Simulation summary

AuYSi (P-6m2)
functional: DFT-r2SCAN
crystal density: 8.36 g/cm^3
crystal binding energy relative to isolated atoms: 4.98 eV/atom
Fermi-level density of states: 0.48 per eV per atom

CrBa2O4 (Pnma)
functional: DFT-r2SCAN
crystal density: 5.48 g/cm^3
energy relative to competing phases: -25 meV/atom
crystal binding energy relative to isolated atoms: 5.49 eV/atom

GaNa5Se4 (P2_1/m)
functional: DFT-PBE
magnetization M: 0.0 μ_B/atom

U3Ag4O11 (P4/mmm)
functional: r²SCAN+U
crystal density: 7.26 g/cm^3
energy relative to competing phases: 73 meV/atom
Fermi-level density of states: 0.07 per eV per atom

CeOF2 (Pnma)
functional: DFT-r2SCAN
magnetization M: 0.0 μ_B/atom

NbGaRa2O6 (Fm-3m)
functional: DD-r²SCANH with spin-orbit coupling
computed band gap Eg: 5.2 eV

Al2Rh2Ti (P4/mmm)
functional: DFT-r2SCAN
magnetization M: 0.0 μ_B/atom

KVS2 (I-42d)
functional: DFT-PBE
formation energy per atom: -1.0 eV/atom

TaIBr4 (C2/m)
functional: r²SCAN+D4
formation energy per atom: -1.0 eV/atom

MgBeH4 (Cmcm)
functional: DFT-HSE06
computed band gap Eg: 4.1 eV

Ir2Mg2Ba (I4/mmm)
functional: DFT-r2SCAN
formation energy per atom: -0.3 eV/atom

VTiCl6 (R-3)
functional: DFT-PBE
volume per atom: 23 Å³/atom